Calculated properties

compound & symmetry & method & plasma frequency [eV] & root mean square (RMS) electron velocity on the Fermi surface [×10⁵ m/s] & resistivity–mean free path product (ρλ) [×10⁻¹⁶ Ω m²] & minimum plasma frequency [eV] & maximum plasma energy ħω_p [eV] & ρλ along the most favorable axis [×10⁻¹⁶ Ω m²] \\
\hline
tetragonal V5CrGe2 & P-4m2 & DFT (r2SCAN) & 2.46 & 1.76 & 15.5 & 2.22 & 2.57 & 14.3 \\
trigonal Mn2PdTe6 & P-31m & r²SCAN+rVV10 & 3.71 & 5.77 & 22.1 & 3.63 & 3.85 & 20.9 \\
monoclinic Ti5Rh6In & P2/m & DFT (r2SCAN) & 2.02 & 2.29 & 31.0 & 1.67 & 2.52 & 21.1 \\
tetragonal La3In & I4/mmm & DFT (r2SCAN) & 3.76 & 3.66 & 14.1 & 3.66 & 3.80 & 13.8 \\
tetragonal Ti3Zn2Al & P4/mmm & DFT (r2SCAN) & 2.58 & 3.13 & 26.0 & 2.57 & 2.58 & 25.5 \\
Ca2ScIr7P3 & Cm & DFT (r2SCAN) & 2.96 & 3.23 & 19.8 & 1.87 & 3.52 & 14.5 \\
hexagonal Sc2CAs & P63/mmc & DFT (r2SCAN) & 5.07 & 8.22 & 16.2 & 0.64 & 6.20 & 10.9 \\
orthorhombic LaCu5Au7 & Imm2 & DFT (r2SCAN) & 4.54 & 6.84 & 17.2 & 3.84 & 4.96 & 15.3 \\
orthorhombic K2SrIn7 & Cmcm & DFT (r2SCAN) & 2.58 & 5.53 & 42.9 & 2.36 & 2.90 & 34.1 \\
HfCu2Zn3 & P63/mmc & DFT (r2SCAN) & 4.88 & 6.04 & 13.8 & 4.08 & 5.23 & 12.1 \\
rhombohedral Gd2Fe17C3 & R-3m & DFT (r2SCAN) & 2.20 & 2.10 & 23.8 & 2.11 & 2.37 & 21.5 \\
orthorhombic YFeAl3 & Pnma & DFT (r2SCAN) & 2.57 & 3.49 & 27.4 & 1.76 & 3.53 & 15.1 \\
Ti8GaSb2 & C2/m & DFT (r2SCAN) & 1.30 & 1.56 & 48.3 & 1.22 & 1.40 & 43.2 \\
tetragonal MoFe4Al3 & P4/mmm & DFT (r2SCAN) & 2.59 & 2.41 & 19.6 & 2.20 & 2.77 & 18.1 \\
rhombohedral Eu6IO12 & R-3 & DFT (r2SCAN) & 0.45 & 0.41 & 104 & 0.32 & 0.51 & 85.4 \\
La3AuN & P4/mbm & r²SCAN+rVV10 & 3.54 & 4.04 & 16.7 & 3.15 & 4.21 & 12.1 \\
monoclinic Fe2Sb3Se & Pm & DFT (r2SCAN) & 2.53 & 3.69 & 30.7 & 1.71 & 3.66 & 15.8 \\
tetragonal Sr2LaFe2O7 & I4/mmm & r²SCAN+U & 2.19 & 5.58 & 57.9 & 0.35 & 2.67 & 39.0 \\
trigonal Sc4C2F3 & P-3m1 & r²SCAN+rVV10 & 2.94 & 3.86 & 22.6 & 0.38 & 3.60 & 15.2 \\
YRh4In3 & P4/mmm & DFT (r2SCAN) & 3.33 & 5.71 & 26.9 & 3.30 & 3.39 & 22.2 \\
orthorhombic La2Pd5Ga4 & Fmmm & DFT (r2SCAN) & 3.02 & 3.44 & 19.8 & 2.77 & 3.29 & 17.9 \\
tetragonal Ni4TiS4 & I-42m & DFT (r2SCAN) & 2.02 & 1.85 & 25.4 & 1.87 & 2.09 & 23.5 \\
tetragonal ScHfRhGa & P4mm & DFT (r2SCAN) & 4.17 & 4.91 & 14.4 & 4.07 & 4.22 & 13.9 \\
AgSb4Se7 & P-3m1 & r²SCAN+rVV10 & 1.80 & 3.31 & 54.4 & 0.76 & 2.14 & 39.3 \\